According to PET-OMAD-S (machine-learned potential), MoNbAs3 in C2/m, no. 12 (-2.4% isotropic strain within the (100) plane) has an atomic volume of 17.2 Å³/atom. According to GFN1-xTB (tight binding), HfTi3Se8 in C2/m (at 1.5 GPa) (remark: doubtful: it relaxed to a cell whose proportions differ from the given one's by over 8%) has an atomic volume of 20.0 Å³/atom. According to PET-OMAD-S (machine-learned potential), spinel ZnGa2O4 in Fd-3m (+1.6% uniaxial strain along [001]) has an atomic volume of 10.4 Å³/atom. At the PBEsol level, Y5Ti3N8 in R-3m, no. 166 (C2/m site ordering, fraction of unlike pairs = 50%) shows an atomic volume of 12.2 Å³/atom.